DFT results

[PBEsol on HSE06 geometries] amorphous Al2O3 on an amorphous In3GaZn2O8 substrate, O vacancy (charge 0; 5.2 Å into the amorphous In3GaZn2O8 from the interface; nearest its centre are Zn at 1.5 Å, Zn at 1.8 Å and In at 2.0 Å) in a stack (remark: atoms' shifts narrowly missed their lab check; one small model of the interface): defect-induced O 1s core-level binding energy shift (initial-state approximation, mean of 2 atoms at 3.5 Å from the defect centre) = 0.15 eV, defect-induced initial-state O 1s CLS of a single atom at 3.6 Å from the centre of the defect = -0.12 eV, defect-induced initial-state Ga 2p CLS of a single atom at 3.7 Å from the centre of the defect = 0.02 eV
[r2SCAN+rVV10] SiO2(101) (α-cristobalite, 4.9 single silanols/nm²), reaction Mg-O-H* + TiCl4 → Mg-O-TiCl3* + HCl (next cycle's ligand exchange; following O-H* + MgCp2 → O-Mg(C5H5)* + CpH and then O-Mg(C5H5)* + H2O → O-Mg(OH)* + CpH; the grafted Mg is bonded to two O and one OH of the surface), cell area 1.63 nm² (remark: the reference surface relaxed to a lower form; the starting fragment isn't quite the equation's): ΔE_ZPE of the TS, referenced to infinitely separated reactants = -0.13 eV, vibrational zero-point energy of the separated products relative to the separated reactants = -0.18 eV
[r2SCAN+rVV10] amorphous HfAl2O5, reaction Hf-O + H2 → Hf-H + H-O of one molecule with one Hf-O bond, at one 1.93 Å bond picked for a low transition state, with the attacked Hf bonded to 7 O, and the leaving O to 2 Hf at an angle of 150° to the bond, at the transition state (remark: a learned potential made the glass; the attacked bond doesn't fully break): Hf–O distance (attacked atom to leaving atom) = 2.11 angstrom, Hf–H attack distance (target atom to the attacking atom of the molecule) = 1.93 angstrom, H(attacking)–H(transferred) distance = 1.24 angstrom, separation between the departing oxygen and the hydrogen being transferred = 1.07 angstrom
[r2SCAN+rVV10] bulk crystalline MgF2 (space group P42/mnm), etch reaction MgF2(s) + NMe3(g) → MgF2(NMe3)(g): overall reaction energy, normalised to the number of atoms removed = 3.00 eV
[r2SCAN+rVV10] amorphous Al2O3 with 7.2 OH/nm², band of the O-H stretch of hydrogen-bonded OH bonded to three Al (one mode per cell) at the reacting site before the step O-H* + HfCl4 → O-HfCl3* + HCl, 1.1 nm² surface cell (remark: not checked against measurements; one small patch, and a learned potential made the glass; other bonds also changed, which the equation doesn't show): IR intensity per cell with the field normal to the surface = 4.1 km/mol
[PBEsol on HSE06 geometries] cubic diamond (carbon), V_C-Mg_C associate, charge -3, spin 1/2, about Ci symmetry, nucleus: Mg with 6 C at 2.05 to 2.07 Å, part of the defect, 2.06 Å from the atom with the most spin (remark: not a gapped ground state in this method): ²⁵Mg nuclear quadrupole coupling constant = -8.62 MHz, net spin within the atom's Voronoi cell = 0.034 electrons
[r2SCAN+rVV10//rev-vdW-DF2] TaCl5 adsorbed on Si-terminated TaSi2(10-12) precovered with 3.9 N(CH3)2 per nm², 1.53 nm² cell (remark: the same calculation in rev-vdW-DF2 missed its lab check on clean surfaces): adsorption energy, with more negative values meaning stronger binding = -0.70 eV
[PBEsol on r2SCAN geometries] ScAl (space group Pm-3m), Ca solute, chemical potentials bounded by the elemental phases or spontaneous vacancy formation, competing compounds not considered (remark: the same calculation in r2SCAN missed its lab check; this route is in doubt): activation energy for Sc-vacancy-mediated diffusion at equilibrium under Sc-rich conditions, referenced to the most stable site = 2.97 eV, equilibrium activation energy for diffusion by the Al vacancy mechanism, relative to its most stable site (Sc-rich limit) = 3.58 eV, equilibrium activation energy for diffusion by the Sc vacancy mechanism, relative to its most stable site (Al-rich limit) = 2.03 eV, activation energy for Al-vacancy-mediated diffusion at equilibrium under Al-rich conditions, referenced to the most stable site = 6.38 eV
[HSE06] V_O–F pair near the monoclinic HfO2(001)/amorphous SiO2 heterointerface, within monoclinic HfO2, 0.2 Å away from interface no. 1 (remark: one site in one model; the defect moves or rebonds away from this site; includes a wider rearrangement of the stack; its depth differs with its charge; not checked against measurements): binding energy (positive if bound) relative to interstitial F 4.7 Å into the amorphous SiO2 (Fermi level at the VBM of monoclinic HfO2) = 1.29 eV, binding energy (positive if bound) relative to interstitial F 4.7 Å into the amorphous SiO2 (Fermi level at mid-gap of monoclinic HfO2) = 1.29 eV, binding energy (positive if bound) relative to interstitial F 4.7 Å into the amorphous SiO2 (Fermi level at the CBM of monoclinic HfO2) = 1.10 eV
[PBEsol ΔSCF on r2SCAN+rVV10 geometries] bare monoclinic HfO2(-111), I atom (in I3Ti; bonded to Ti) of reacted TiI4 (split into I3Ti (on Hf and O) and I (on Hf)), coverage 0.76 per nm² (remark: not checked against measurements; other products may be lower): core-level I 3d5/2 binding-energy shift (relative to I bonded to Ti in gaseous titanium tetraiodide) = -1.97 eV
[HSE06 on r2SCAN geometries] non-crystalline In–Ga–Zn oxide with [In]:[Ga]:[Zn] = 1:2:1, O atom (bonded to 2 In, 1 Ga and 1 Zn; 3.27 Å from the defect) at interstitial H (charge -1; as H on metal; nearest metals Zn at 1.7 Å, Ga at 1.9 Å, Zn at 2.4 Å, Ga at 2.5 Å and In at 3.4 Å) (remark: such values missed their lab check; a learned potential made the glass; usually not the lowest form at this charge; the sign means little, as η is near 1): ¹⁷O quadrupole coupling constant (C_Q) = 2.98 MHz
[HSE06 on r2SCAN geometries] non-crystalline In–Ga–Zn oxide with [In]:[Ga]:[Zn] = 3:1:2, O atom (of those within 4 Å) whose 1s level changes most at an O vacancy holding one H (charge -1; with two electrons trapped on metals) (remark: such values missed their lab check; a learned potential made the glass; most sites may ionize in a larger cell; some sites aren't minima in HSE06; some sites include a lasting rearrangement of the glass; most sites are probably less stable than at charge +1): unsigned ¹⁷O QCC (C_Q), avg. of the 3 O(2 In, 1 Zn) sites = 5.12 MHz